Computed values

According to rev-vdW-DF2, one rhodium atom incorporated in delta-phase Ni<sub>2</sub>Si at the nickel lattice site 4.4 Å below the (100) surface terminated by nickel (lattice parameters b < a < c) has a height of the rhodium atom over the uppermost atoms of the pristine surface of -4.35 angstrom, a Rh off-centering distance of 0.07 angstrom, a r(Rh–nearest Si) of 2.38 angstrom, a r(Rh–nearest Ni) of 2.61 angstrom, an atoms-in-molecules (AIM) charge of rhodium of -0.66 e and a maximum displacement of the host atoms of 0.16 angstrom.

At the rev-vdW-DF2 level, substitutional Rh at the Zr site 1.1 Å below the Si-terminated ZrSi<sub>2</sub>(021) surface (unit-cell axes c < a < b) shows a height of the rhodium atom over the uppermost atoms of the pristine surface of -1.54 angstrom, a Rh off-centering distance of 0.56 angstrom, a r(Rh–nearest Si) of 2.39 angstrom, an atoms-in-molecules (AIM) charge of rhodium of -0.80 e and a maximum displacement of the host atoms of 0.62 angstrom.

According to rev-vdW-DF2, Rh-for-Ti substitution at one site 2.2 Å below the TiN(100) surface has a height of the rhodium atom over the uppermost atoms of the pristine surface of -2.04 angstrom, a Rh off-centering distance of 0.16 angstrom, a r(Rh–nearest N) of 2.14 angstrom, a r(Rh–nearest Ti) of 2.82 angstrom, an atoms-in-molecules (AIM) charge of rhodium of 0.51 e and a maximum displacement of the host atoms of 0.36 angstrom.